Calculated properties

| Compound | Space group | System | Method | Remark | Result |
|---|---|---|---|---|---|
| 3C-SiC | F-43m | Mo on Si's site, in its lowest form at each charge | HSE06 | not checked against measurements | principal value of the isotropic elastic dipole tensor, P, for q = +2 and EF = E_VBM (positive = expansive) 7.0 eV |
| face-centered cubic Rh | - | point defect Ti(Rh) | r2SCAN | the same calculation in PBEsol missed its lab check | triply degenerate eigenvalue of the elastic dipole tensor (> 0 for dilatation of the crystal) 2.0 eV |